Simulation summary

According to r²SCAN+D3(BJ)-ATM, monoclinic YLuSi2O7 [#5] has a volume of 12.7 Å³ per atom. According to rev-vdW-DF2, orthorhombic RbKAu2SeS [#38] (ε_biax = +1% in the (001) plane) has a theoretical smallest direct gap of 2.022 eV. At the PBEsol level, orthorhombic MnCoIrSn [#47] shows a formation energy of -0.04 eV per atom. According to PET-MAD-S 1.6 (machine-learned potential), cubic Ga5AgS8 [#216] has a bulk modulus of 83 GPa. According to PET-OMAD-S (machine-learned potential), RuGe [Pm-3m] has a Poisson's ratio (Hill average) of 0.327, a longitudinal speed of sound in a polycrystal of 5.566 km/s, a transverse speed of sound in a polycrystal of 2.821 km/s and an elastic Debye temperature of 395.7 K. At the PBEsol level, Cd2Hg2ZnS5 [Cm] shows a hole mass (harmonic mean over directions) of 0.167 m_e, a shear modulus (Hill average) of 19.21 GPa, a Young's modulus (Hill average) of 52.36 GPa, a Poisson's ratio (Hill average) of 0.363 and a longitudinal speed of sound in a polycrystal of 3.870 km/s. According to PBEsol, tetragonal Rb2AuBr [#123] has a formation energy of -0.96 eV per atom. At the r²SCAN+D3(BJ) level, monoclinic Mg3Zn3HfO8 [#12] shows a static dielectric constant of 16.5.